Computed values

- NaCrSe₂ (space group R3̄m, #166): PBE density 4.584 g/cm³, mean distance to the nearest neighbour 2.676 Å, lattice constant a 3.778 Å, lattice constant c 20.48 Å, mean distance from the Cr site to its 6 nearest neighbours 2.570 Å; vs measured: a = 3.729, c = 20.48 Å (rhombohedral)
- sulfur dioxide (space group P4₁2₁2, #92): PBEsol density 1.782 g/cm³, mean distance to the nearest neighbour 1.454 Å, lattice constant a 5.766 Å; vs measured: SO2 (phase not stated): density 1.9 g/cm³
- PbHgSSe (space group R3m, #160): PBEsol density 6.896 g/cm³, mean distance to the nearest neighbour 2.672 Å, lattice constant a 4.218 Å, lattice constant c 24.32 Å, mean distance from the Hg site to its 4 nearest neighbours 2.591 Å
- Ag₂Cu₃PdSn₂ (space group Pm, #6): LDA density 10.34 g/cm³, mean distance to the nearest neighbour 2.684 Å, lattice constant a 4.842 Å, lattice constant b 4.409 Å, lattice constant c 5.643 Å, β of the conventional cell 91.24 °
- TaVSe₅ (space group I4mm, #107), pressurized to 6 GPa: PBEsol density 6.628 g/cm³, mean distance to the nearest neighbour 2.347 Å, shortest distance from Ta to its first shell of neighbours 2.436 Å, longest distance from Ta to its first shell of neighbours 2.548 Å, change in volume -37.88 %
- β-nickel monoaluminide, -1.5% biaxial strain parallel to (001): PBEsol density 6.106 g/cm³, mean distance to the nearest neighbour 2.474 Å, shortest distance from Al to its first shell of neighbours 2.474 Å, longest distance from Al to its first shell of neighbours 2.474 Å, strain normal to the (001) plane 2.366 %; vs measured: unstrained NiAl (B2, Pm-3m): density 5.9 g/cm³ (approximate)
- Nb₄Ga₃Al (space group Pmmm, #47): PBEsol density 7.836 g/cm³, mean distance to the nearest neighbour 2.800 Å, lattice constant a 2.804 Å, lattice constant b 5.603 Å, lattice constant c 8.199 Å, mean distance from the Nb site to its 12 nearest neighbours 2.835 Å
- rock-salt ScSb (space group Fm-3m): PBE density 5.442 g/cm³, mean distance to the nearest neighbour 2.941 Å, lattice constant a 5.882 Å, mean distance from the Sb site to its 6 nearest neighbours 2.941 Å; vs measured: a = 5.86 Å (rock-salt)
- YGa₅N₆ (space group P3m1, #156): LDA density 6.023 g/cm³, mean distance to the nearest neighbour 1.951 Å, lattice constant a 3.228 Å, lattice constant c 15.94 Å, mean distance from the Y site to its 4 nearest neighbours 2.153 Å
- cubic perovskite BaMoO3 (space group Pm-3m), +3% biaxial strain in the (110) plane: PBEsol density 6.997 g/cm³, mean distance to the nearest neighbour 2.173 Å, shortest distance from Mo to its first shell of neighbours 2.011 Å, longest distance from Mo to its first shell of neighbours 2.066 Å, strain normal to the (110) plane -2.508 %; vs measured: unstrained BaMoO3 (cubic perovskite, Pm-3m): density 7.08 g/cm³ (theoretical density)
- Al4Te2SeS (space group P3): PBE+D3(BJ) density 3.719 g/cm³, mean distance to the nearest neighbour 2.499 Å, lattice constant a 6.673 Å, lattice constant c 16.47 Å
- cadmium fluoride (space group P4₂/mnm, #136): PBE density 5.198 g/cm³, mean distance to the nearest neighbour 2.257 Å, lattice constant a 5.201 Å, lattice constant c 3.552 Å, mean distance from the Cd site to its 6 nearest neighbours 2.269 Å; vs measured: CdF2 (Fm-3m): density 6.33 g/cm³ (298 K)
- HfW₂CN₂ (space group P3̄m1, #164): PBEsol density 15.45 g/cm³, mean distance to the nearest neighbour 2.187 Å, lattice constant a 3.103 Å, lattice constant c 7.557 Å, mean distance from the W site to its 6 nearest neighbours 2.184 Å
- WCrO₆ (space group P4/mbm, #127): PBEsol density 5.656 g/cm³, mean distance to the nearest neighbour 1.839 Å, lattice constant a 5.135 Å, lattice constant c 7.389 Å, mean distance from the Cr site to its 6 nearest neighbours 1.811 Å
- MnZn₄S₅ (space group P3m1, #156), P3m1 ordering, 10% unlike pairs: PBE density 3.846 g/cm³, mean distance to the nearest neighbour 2.368 Å, lattice constant a 3.867 Å, lattice constant c 31.79 Å
- MgZn₂O₃ (space group P3m1, #156), P3m1 ordering, 17% unlike pairs: PBEsol density 4.737 g/cm³, mean distance to the nearest neighbour 1.973 Å, lattice constant a 3.254 Å, lattice constant c 15.52 Å